{"formula": "interstitial O near the interface of SiO2 on Si0.75Ge0.25(001) strained to Si", "case": "0.9 Å into the Si0.75Ge0.25 from interface 2, bonded to 2 Si at charge 0", "xc": "HSE06", "remark": "one site in one model; the defect moves or rebonds away from this site", "net spin moment (charge state 0) [μB]": 0.00, "length of the O atom's shortest bond, to Si (charge state 0) [Å]": 1.624, "intrinsic atomic orbital (IAO) charge of the O atom (charge state 0) [e]": -0.92}
{"formula": "GaAl3P4", "sg": "P-43m", "case": "interstitial Mo, an ordered alloy", "xc": "HSE06", "distance from the Mo atom to its nearest neighbour, Al (charge +2) [Å]": 2.56, "distance from the Mo atom to its nearest neighbour, Ga (charge +1) [Å]": 2.55, "distance from the Mo atom to its nearest neighbour, Ga (charge 0) [Å]": 2.50}
{"formula": "H-terminated Si(100)-(2×1) with one H per dimer atom", "case": "reaction Si-H* + SiH3Me → Si-SiH2Me* + H2 (ligand exchange on a hydrogen-ended surface), cell area 1.18 nm²", "xc": "HSE06-D3(BJ)//r2SCAN+rVV10 with a ωB97M-V cluster correction", "remark": "not checked against measurements", "adsorption energy before reaction (negative if bound) [eV]": -0.31, "reaction energy (from the separated reactants to the separated products) [eV]": -0.15}
{"formula": "uncoated RuAl(110) substrate", "case": "ordered monolayer of the sulfonic acid C4H10O3S (R-SO3H → RSO3* + ½ H2, R = butyl)", "xc": "optB88-vdW on rev-vdW-DF2 geometries", "remark": "this kind of calculation missed its lab check; r2SCAN+rVV10's magnetism here may be an artefact", "packing density with the lowest energy per molecule (out of 3.19 and 3.99) [molecules/nm²]": 3.19}
{"formula": "hydroxylated α-phase Al2O3(0001) at 15.3 bridging OH per nm²", "case": "reaction O-H* + Ge(NMe2)4 → O-Ge(NMe2)3* + HNMe2 (first ligand exchange), cell area 1.37 nm²", "xc": "rev-vdW-DF2//r2SCAN+rVV10", "remark": "r2SCAN+rVV10 missed its lab check on barriers", "activation barrier (from the adsorbed state) [eV]": 1.77, "transition-state energy (relative to the separated reactants) [eV]": 0.80, "reverse barrier (from the adsorbed products) [eV]": 1.83, "overall barrier (largest rise from any state to a later one, desorption included) [eV]": 1.77}
{"formula": "step 1,3-cyclohexadiene* → cyclo[CH2CHCHCHCHCH]* + H* on Mo(110) bearing a precoverage of 1.8 CH2CHCHCH2 per nm²", "case": "1.12 nm² cell, chd: 1,3-cyclohexadiene", "xc": "RPBE//rev-vdW-DF2", "remark": "the layer has a lower arrangement that the search missed; any barrier to entering the layer is left out", "energy of the transition state relative to the gas-phase reactant [eV]": -0.35}
{"formula": "the transition state of the gas-phase protolysis WH2Cp2 + HBr → WHCp2Br + H2", "case": "singlet path", "xc": "ωB97X-D3(BJ)", "W-H distance (breaking bond) [Å]": 2.37, "W-H Mayer bond order (breaking bond)": 0.17, "H-Br distance (breaking bond) [Å]": 2.38, "H-Br Mayer bond order (breaking bond)": 0.03, "W-Br distance (forming bond) [Å]": 3.30, "W-Br Mayer bond order (forming bond)": 0.46}
{"formula": "Σ27 (115)[1-10] symmetric tilt GB in fcc Cu containing Ti", "case": "solute coverage 1.0 atoms/nm²", "xc": "PBEsol", "remark": "the same calculation in r2SCAN missed its lab check; may depend on the cell's size", "segregation energy from its most stable site in bulk Cu (negative if bound) (most stable site) [eV]": -0.40}
{"formula": "amorphous indium gallium zinc oxide with an atomic ratio of In:Ga:Zn = 2:1:3", "case": "O atom (neighbours Ga at 1.89 Å (which has 5 O), In at 2.07 Å (5 O), In at 2.13 Å (6 O)), non-defective cell, melt-quench realization 4, spectrum broadened by 1 eV, photon energies calibrated using the experimental ZnO peak", "xc": "r2SCAN with half a core hole", "remark": "not checked against measurements; a learned potential made the glass", "peak cross-section of the O K-edge absorption (1st of 2 peaks) [Mb]": 1.15, "peak cross-section of the O K-edge absorption (2nd of 2 peaks) [Mb]": 0.91}
{"formula": "freestanding (101)-oriented tetragonal Hf0.5Zr0.5O2 (P42/nmc) thin film with a thickness of 5 cation layers", "case": "indices based on a 3.6 × 3.6 × 5.2 Å unit cell, layered Hf/Zr ordering, 4 adsorbed HF per face, 45 Å² surface cell", "xc": "r2SCAN+rVV10", "remark": "not checked against measurements; the bare film is only metastable; it may have no barrier to the lower form; sensitive to the arrangement of H; only metastable", "change in ionisation energy from the bare film (from the bulk band edge, mean of both faces) [eV]": -0.73}
{"formula": "amorphous indium gallium zinc oxide with an atomic ratio of In:Ga:Zn = 5:1:3", "case": "In atom (bonded to 5 O; 3.27 Å from the defect) at interstitial H (charge -1; as a hydroxyl; nearest metals In at 2.3 Å, Zn at 2.5 Å, In at 2.5 Å, In at 2.7 Å and Zn at 3.0 Å)", "xc": "HSE06 on r2SCAN geometries", "remark": "such values missed their lab check, which had only other elements; a learned potential made the glass; metals trap two of the electrons, and in HSE06 such forms are almost never as stable as charge +1; includes a lasting rearrangement of the glass", "quadrupole coupling C_Q of ¹¹⁵In [MHz]": -212}
{"formula": "unmodified ZrO2(-111) in the monoclinic phase", "case": "ordered monolayer of the phosphonic acid C6H2F5O3P (R-PO(OH)2 → RPO3H* + H*, R = pentafluorophenyl, H* on a surface anion), molecules packed at 3.38 per nm², 3 to a cell", "xc": "r2SCAN+rVV10 on rev-vdW-DF2 geometries", "remark": "this kind of calculation missed its lab check; such changes were mostly too negative; protons moved, so the layer isn't quite the equation's product", "change in work function on coating (the step in the vacuum level, with no band bending) [eV]": 0.39}
{"formula": "MoO2I2 + Si2Cl6 → MoO2(SiCl3)I + SiCl3I (silylation, gas phase)", "xc": "CCSD(T)//ωB97X-D3(BJ)", "remark": "not checked against measurements; a species has a lower, rearranged form", "reaction enthalpy at 298 K [kJ/mol]": 49.9}
{"formula": "α-cristobalite SiO2(101) with 4.9 single silanols per nm²", "case": "band of the C-H stretch of CH3 bonded to N (the higher in wavenumber of 2 such; one mode per cell) at the reacting site after the step Zr-O-H* + Hf(NMe2)4 → Zr-O-Hf(NMe2)3* + HNMe2 (earlier: ZrCl4 binds at O-H and loses Cl as HCl, then H2O replaces the grafted group's Cl with OH, releasing HCl (three times)), 1.6 nm² cell", "xc": "r2SCAN+rVV10", "remark": "the product may have lower forms", "mean length of the stretching bonds [Å]": 1.098, "Cartesian force constant between the bond's two atoms (along the bond) [eV/Å²]": 28.3}
{"formula": "first transition state for Ga–N bond cleavage in Ga(OH)F(H2O)-NHGa(OH)2(H2O) (GaN cluster model) by HCl in water", "case": "3 further explicit waters, etchant at 1 mol/L, its parts already together, a path on which the metal first binds the new group; at this point: Ga-Cl forms", "xc": "ωB97M-V/SMD//B3LYP-D4", "Ga-N Wiberg bond order (bond to the leaving group)": 0.55, "intrinsic atomic orbital charge on the central Ga [e]": 1.35, "intrinsic atomic orbital charge on the leaving N [e]": -0.96, "Ga-Cl Wiberg bond order (forming bond)": 0.21}
{"formula": "chlorinated m-HfO2(-111) with 9.2 Cl/nm²", "case": "reaction Hf(tfac)2* + Cl* + Htfac(g) → Hf(tfac)3* + HCl(g) (tfac = trifluoroacetylacetonate) at a top Hf atom (originally bonded to 4 O and 3 Cl), 1.31 nm² supercell", "xc": "HSE06-D3(BJ)//r2SCAN+rVV10", "remark": "not checked against measurements; crowded by its periodic images; includes the strain of a crowded layer; may include a rearrangement of the surface", "reaction energy of the ligand's uptake [eV]": 0.14}
{"formula": "BP (F-43m) with Te on 1.56% of the P sites (6.7×10²⁰ cm⁻³)", "case": "periodic array of neutral dopants, at the undoped r2SCAN lattice, no spin-orbit coupling", "xc": "r2SCAN", "remark": "not checked against measurements", "Fermi level above the conduction band edge (undoped host with as many electrons in jellium) [eV]": 0.193}
{"formula": "AlN, layered hexagonal, buckling suppressed by constraint, cation-site dopants Zn (16.7%) and Zr (16.7%)", "case": "wz (0001) in-plane lattice, ε_∥ = -2%, 1 SQS, Al32Zn8Zr8N48", "xc": "r2SCAN", "remark": "the same calculation in HSE06 missed its lab check", "computed band gap (counting any defect levels) [eV]": 1.49}
{"formula": "SiH2Cl2(ads) → SiHCl2(ads) + H(ads) over Si-precovered (14.4 per nm²) Ru/Si-terminated RuSi(110) of the CsCl type", "case": "supercell area of 0.97 nm²", "xc": "rev-vdW-DF2", "remark": "not checked against measurements; the surface itself rearranges", "reaction energy (each species adsorbed separately) [eV]": -0.46}
{"formula": "the gas-phase protolysis SiF(NH2)3 + NH3 → Si(NH2)4 + HF", "xc": "transition-state theory with Eckart tunneling on ωB97M-V//ωB97X-D3(BJ)", "remark": "this method missed its lab check on rates; part of the path wasn't followed, so the barrier may be higher", "log10 of the rate constant in cm³ molecule⁻¹ s⁻¹ (100 °C, high-pressure limit)": -28.1, "log10 of the rate constant in cm³ molecule⁻¹ s⁻¹ (200 °C, high-pressure limit)": -25.2, "log10 of the rate constant in cm³ molecule⁻¹ s⁻¹ (300 °C, high-pressure limit)": -23.3, "log10 of the rate constant in cm³ molecule⁻¹ s⁻¹ (400 °C, high-pressure limit)": -21.9}
{"formula": "Ir(111) with one fcc-bound O atom per four top-layer Ir atoms (2×2 periodicity)", "case": "Cl atom (bonded to Ir of the surface) of reacted WOCl4 (split into Cl3OW (on Ir and O) and Cl (on Ir)), adsorption density 0.98 nm⁻²", "xc": "r2SCAN ΔSCF on r2SCAN+rVV10 geometries", "remark": "not checked against measurements; other products may be lower", "core-level Cl 2p3/2 binding-energy shift (relative to Cl bonded to W in gaseous WOCl4, after adding the adsorbate-free surface's work function) [eV]": -3.48, "initial-state part of the Cl 2p3/2 shift (relative to Cl bonded to W in gaseous WOCl4, after adding the adsorbate-free surface's work function) [eV]": -0.80, "final-state (screening) part of the Cl 2p3/2 shift (relative to Cl bonded to W in gaseous WOCl4, after adding the adsorbate-free surface's work function) [eV]": -2.68}
{"formula": "loss of one I atom from adsorbed NiI2 to the surface, forming NiI* and I*, on Al-terminated NiAl(100)", "xc": "optB88-vdW//rev-vdW-DF2", "remark": "the same calculation in rev-vdW-DF2 missed its lab check", "activation barrier from the adsorbed reactant [eV]": 0.01}
{"formula": "diamond-cubic germanium", "case": "In-vacancy complex, at the measured lattice, charge 0, spin 1/2, about C2h symmetry, nucleus: Ge with 4 Ge at 2.44 to 2.45 Å, 4.13 Å from the atom with the most spin, mean of 4 alike", "xc": "HSE06", "remark": "probably depends on the cell's size; sensitive to the k-mesh; the isotropic part lacks core polarization", "principal ⁷³Ge hyperfine value (smallest in size) [MHz]": -7.55, "principal ⁷³Ge hyperfine value (middle in size) [MHz]": -7.75, "principal ⁷³Ge hyperfine value (largest in size) [MHz]": -10.9}
{"formula": "clean Ru(10-10) surface after uptake of 2.2 Br atoms/nm²", "case": "reaction 1/2 Br2(g) → Br(surface), 0.92 nm² supercell", "xc": "RPBE//r2SCAN+rVV10", "remark": "r2SCAN+rVV10 missed its lab check; its electronic state is in doubt; r2SCAN+rVV10's magnetism here may be an artefact", "mean reaction energy (from zero up to this coverage) [eV]": -2.06, "mean reaction energy (from 1.1 per nm² up to this coverage) [eV]": -2.05}